First-principles data

freestanding (101)-oriented rutile TiO2 (P42/mnm) film 6 cation layers thick, (2×1) surface cell of 50 Å², 1 NH3 adsorbed per side by r²SCAN+rVV10 (remark: not checked against measurements) → surface stress f along the 9.17 Å cell axis (f > 0 for tension) 0.31 N/m, in-plane surface stress normal to the 9.17 Å lattice vector (positive = tensile) 0.02 N/m, unsigned shear surface stress along the cell's 9.17 Å side 0.08 N/m